formula, symmetry, method, mean atomic volume [Å3/atom]
RbPb₂UBr₈, P2/m, r2SCAN+U, 39.3
Ca₃Rh₂P₂, Pbcm, DFT-r2SCAN, 19.8